First-principles data

ωB97M-V//r2SCAN+rVV10 gives the etch step (*O)SiF3 + HF(g) + NH3(g) → *OH + NH3(g) + SiF4(g) (HF breaking the last Si-O back bond, with NH3 as the proton's relay; once the site has reacted with 1 HF) on α-quartz SiO2(0001) with 9.7 geminal silanols per nm² (1.44 nm² cell) (remark: not checked against measurements; a proton is already shared or passed in the adsorbed state) a ΔE<sub>co</sub>-ads of the two molecules prior to reaction (negative means binding) of -1.18 eV. RPBE//r2SCAN+rVV10 gives the reaction N-SiH2Cl* + NH3 + NH3 → N-SiH2(NH2)* + NH3·HCl (co-reactant's ligand exchange; following N-H* + SiH2Cl2 → N-SiH2Cl* + HCl; the grafted Si is bonded to one NH of the surface) on β-Si<sub>3</sub>N<sub>4</sub>(0001) surface with 6.0 NH<sub>2</sub>/nm² and 6.0 NH/nm² (A = 1.50 nm² per surface cell) (remark: not checked against measurements) a joint adsorption energy of the two molecules in the pre-reaction state, bound if negative of 0.10 eV and an E<sub>rxn</sub> with the gaseous product still adsorbed, relative to the separated reactants of 0.25 eV.